Calculated properties

* BaHg2 (space group Imma, No. 74), Zn at the Hg position (Zn_Hg), 1 in every 16 substituted: DFT-LDA density of states within about 0.4 eV of the Fermi level 0.644 states/eV per atom
* LaFeSi2 (space group Cmcm, No. 63), Ge at the Si position (Ge_Si) (5-fold site), 1 in every 16 substituted: HSE density of states within about 0.4 eV of the Fermi level 0.366 states/eV per atom
* ZrPd6Bi (space group P4/mmm): HSE density of states within about 0.4 eV of the Fermi level 0.325 states/eV per atom
* Mg4Zn3 (space group R-3), Li substituting for Mg (next to 8 Mg and 6 Zn), 1 in 16: DFT-LDA density of states within about 0.4 eV of the Fermi level 0.293 states/eV per atom